{"formula": "lanthanum copper silicide (LaCu4Si2)", "sg": "#10", "xc": "r2SCAN", "mean atomic volume [Å3/atom]": 15}
{"formula": "Hf3Zr3MnSn2", "sg": "P-62m", "case": "As substituting for Sn, 25% As", "xc": "r2SCAN", "N(E) within ~0.4 eV of E_F [states/eV per atom]": 0.927}